Computed values

formula & space group & system & method & remark & result \\
\hline
rhombohedral Pt$_{6}$Se & R$\bar{3}$m, rhombohedral & - & SevenNet-0 (machine-learned potential) & without LO-TO splitting & ω$_{max}$(Γ) 142 cm^-1 \\
monoclinic C$_{5}$H$_{4}$Br$_{2}$OS$_{2}$ & C2/c, monoclinic & 1 GPa & GLLB-SC & - & effective mass of electrons 1.55 m₀ \\